## one added water molecule, intact or split into two hydroxyls, in amorphous Ga-Zn oxide (Ga:Zn = 1:2), at a site beside a void where it rests at charge 0 as two hydroxyls, with O bonded to Ga at 1.86 Å, Ga at 1.88 Å, and O bonded to Zn at 2.01 Å, Zn at 2.06 Å, Zn at 2.07 Å
HSE06 results
remark: a learned potential made the glass; not checked against measurements, and a related check on crystals missed; one site in one model; includes a lasting rearrangement of the glass
reaction energy for dissociation of the molecule into two hydroxyls: -0.23 eV

## one added water molecule (whole or as two hydroxyls) in amorphous In-Zn oxide (In:Zn = 2:1), mean over sites beside voids
r2SCAN results
remark: a learned potential made the glass; not checked against measurements, and a related check on crystals missed
reaction energy for dissociation of the molecule into two hydroxyls: -0.61 eV

## one absorbed water molecule (undissociated or split into a hydroxyl pair) in an amorphous oxide with cation ratio In:Ga:Zn = 2:1:2, mean over sites beside voids
HSE06 (relaxed in HSE06) results
remark: a learned potential made the glass; not checked against measurements, and a related check on crystals missed
reaction energy for dissociation of the molecule into two hydroxyls: -0.27 eV